DFT results

DFT-HSE06 run on Mg2Pd (I4/mmm) finished: D(E) averaged from about 0.2 eV below to about 0.2 eV above EF = 0.301 states/eV per atom, Fermi-surface average of vF = 10.23 10⁵ m/s
DFT-r2SCAN run on MoAl7 (P2/m) finished: D(E) averaged from about 0.2 eV below to about 0.2 eV above EF = 0.482 states/eV per atom